DFT results

Crystal  Space group  System  Functional  Remark  Result
wurtzite ZnO  P63mc  Ag on Zn's site next to a vacancy of Zn, net spin 1 μB at charge -2 and 0 μB at charge -3  HISS  the pair isn't bound at some charges; an unsure charge correction  mass-weighted structural difference ΔQ = (Σ mi ΔR_i²)^½ between charge states -2 and -3 5.64 amu^½ Å; max. atomic displacement, -2/-3 0.54 Å
perovskite-type BaZrO3 co-doped on the Zr sublattice with 1 Ga and 1 Ta per 8 formula units  -  lowest-energy arrangement identified, zero stress, space group P4/m  DFT (PBEsol)  not checked against measurements  theoretical band gap Eg 2.9 eV
bare (10-10)-oriented AlN surface  -  ordered monolayer of the phosphonic acid C6H6F9O3P (R-PO(OH)2 → RPO3H* + H*, R = 1H,1H,2H,2H-perfluorohexyl, H* on a surface anion), 2-molecule cell, 2.59 molecules/nm²  rev-vdW-DF2  this kind of calculation missed its lab check; such changes were mostly too negative; protons moved, so the layer isn't quite the equation's product  work function change upon coating (vacuum level shift, no band bending) 2.17 eV
amorphous mixed oxide of indium, gallium and zinc in the atomic proportions 1:3:2  -  In atom (with a share of the trapped electrons; neighbours O at 2.16, 2.25, 2.27 and 2.28 Å; nearest metal Zn at 2.72 Å; 1.8 Å from the defect) at an O vacancy (charge 0; the missing O was bonded to 2 In and 2 Zn; nearest metals Zn at 1.4 Å, In at 1.8 Å, Zn at 2.3 Å, In at 3.1 Å and Zn at 3.2 Å)  LAK on r2SCAN geometries  such values missed their lab check, which had only other elements; a learned potential made the glass  C_Q (e²qQ/h) of ¹¹⁵In -327 MHz; η (EFG) 0.80
hexagonal WC  P-6m2  one Cl atom captured by the C monovacancy, Cl adjacent to 6 W and 8 C  DFT (r2SCAN)  rough, from a coarse k-mesh  V_rel 7.5 Å^3
the aqueous reaction CH3C(O)OOH + Si(OH)3(Si(SiH3)3) → CH3COOH + Si(OH)3(OSi(SiH3)3)  -  undissociated molecules at 1 mol/L in pure water, no explicit solvent  LC-ωPBE-D3(BJ)/SMD//B3LYP-D4  checked against only a few measurements  ΔG of reaction (25 °C) -500.4 kJ mol⁻¹
the reaction HfCl4* + SiH3* → HfCl3* + SiH3Cl* on Si-terminated HfSi(210) (axes b < c < a)  -  -  RPBE//rev-vdW-DF2  this method puts whole depositions too far uphill  ΔE_rxn (species adsorbed separately) 0.30 eV
Mo replacing Ni at a (101) twin boundary in NiSi (MnP-type)  -  areal solute density 1.98 atoms/nm²  DFT (PBEsol)  a lower structure may exist; the solute changed the boundary's structure; the functionals differ on the solute's moment  magnetic moment of the Mo impurity 0.00 μ_B